Simulation summary

| Compound | Symmetry | System | Theory | Result |
|---|---|---|---|---|
| Li2CdSiS4 | I-4 | -2% uniaxial strain along [001] | DFT (PBE) | strain energy per atom 0.739 meV/atom; uniaxial normal stress (compression negative) -0.539 GPa |
| HfCoGe2Si2 | R3m | -1% biaxial strain in the (11-20) plane | DFT (PBE) | strain perpendicular to the (11-20) plane 0.920 % |
| Ga3Ta | I4/mmm, tetragonal | -1% biaxial strain parallel to (001) | DFT (PBEsol) | strain perpendicular to the (001) plane 0.496 % |
| ordered In0.75Al0.25N | R3m, rhombohedral | +1.6% biaxial strain parallel to (0001) | GFN1-xTB (tight binding) | strain energy per atom 3.548 meV/atom; mean biaxial stress (tension positive) 2.161 GPa |